gaseous NiH(dmamp)⁻, anion of: (1-dimethylamino-2-methyl-2-propoxo)hydridonickel by ωB97M-V//ωB97X-D3(BJ) -> GS spin multiplicity 2
gaseous Rh(NH2)3F3 by ωB97M-V//ωB97X-D3(BJ) (remark: spin-contaminated) -> GS spin multiplicity 2
gaseous Mo(NH2)4Cl by ωB97M-V//ωB97X-D3(BJ) -> GS spin multiplicity 2